DFT results

YHfF7 (space group P21) by TASK => calculated excess of the least direct gap over the band gap in TASK 0.00 eV
Li3AlF6 (lithium aluminum hexafluoride) (space group R3, rhombohedral) by TASK => calculated excess of the least direct gap over the band gap in TASK 0.05 eV
Na2AgCl3 (space group I4/mmm, tetragonal) by TASK => calculated excess of the least direct gap over the band gap in TASK 1.40 eV
CsLuZn3Te5 (space group R3m, rhombohedral) by TASK => calculated excess of the least direct gap over the band gap in TASK 0.19 eV
Rb2Ag2SiTe4 (space group Ibam) by TASK => calculated excess of the least direct gap over the band gap in TASK 0.02 eV
Na2ThF6 (space group P-3, trigonal) by TASK => calculated excess of the least direct gap over the band gap in TASK 0.00 eV
chalcopyrite AgFeSe2 (space group I-42d, tetragonal) by TASK => calculated excess of the least direct gap over the band gap in TASK 0.31 eV
GeAs (germanium monoarsenide) (space group R3m, rhombohedral) by TASK => calculated excess of the least direct gap over the band gap in TASK 0.71 eV
Y2Te3 (diyttrium tritelluride) (space group Pnma, orthorhombic) by TASK => calculated excess of the least direct gap over the band gap in TASK 0.00 eV
2H delafossite silver aluminium oxide by TASK => calculated excess of the least direct gap over the band gap in TASK 1.11 eV
cubic perovskite barium lithium fluoride by TASK => calculated excess of the least direct gap over the band gap in TASK 0.00 eV
SrAl2ThO6 (space group I4/mmm, tetragonal) by TASK => calculated excess of the least direct gap over the band gap in TASK 0.00 eV
Li2RaZn2O4 (space group C2/m) by TASK => calculated excess of the least direct gap over the band gap in TASK 0.00 eV
KGaF3 (space group P-3m1, trigonal) by TASK => calculated excess of the least direct gap over the band gap in TASK 0.09 eV
Ba2GaF7 (space group C2/m, monoclinic) by TASK => calculated excess of the least direct gap over the band gap in TASK 0.05 eV
Li2TiF6 (lithium hexafluorotitanate) (space group P4_2/mnm, tetragonal) by TASK => calculated excess of the least direct gap over the band gap in TASK 0.00 eV
double perovskite Ba2YUO6 by TASK => calculated excess of the least direct gap over the band gap in TASK 0.00 eV
CsLiF2 (space group C2/c, monoclinic) by TASK => calculated excess of the least direct gap over the band gap in TASK 0.03 eV
LiAl(CN2)2 (space group C2/m) by TASK => calculated excess of the least direct gap over the band gap in TASK 0.41 eV
AgBO2 (silver metaborate) (space group P2_1/c, monoclinic) by TASK => calculated excess of the least direct gap over the band gap in TASK 0.00 eV
Ba2YTaO6 (barium yttrium tantalate) (space group Fm-3m, cubic) by TASK => calculated excess of the least direct gap over the band gap in TASK 0.00 eV
LiIrSiO4 (space group Imma, orthorhombic) by TASK => calculated excess of the least direct gap over the band gap in TASK 0.02 eV
LiZnSbO4 (space group Imma, orthorhombic) by TASK => calculated excess of the least direct gap over the band gap in TASK 0.06 eV
Li2SrSiO4 (lithium strontium orthosilicate) (space group I-42m, tetragonal) by TASK => calculated excess of the least direct gap over the band gap in TASK 0.43 eV